{"compound": "PtNi₂Si₂", "space_group": "P4/mbm, tetragonal", "method": "OFR2", "remark": "doubtful: it includes the strain energy of another functional's geometry", "formation enthalpy [eV per atom]": -0.5}